Simulation summary

SOGGA gives the (010) facet of GaAu2Mg3Ca2 (Cm) (4.4 Å film) (remark: doubtful) a density of states within about 0.2 eV of the Fermi level of 0.757 states/eV per atom.

DFT (r2SCAN) gives a V_Co⁰ center in CoRuTa (P6_3/mmc) (36-atom cell, from the pure elements) a formation energy of 0.7 eV.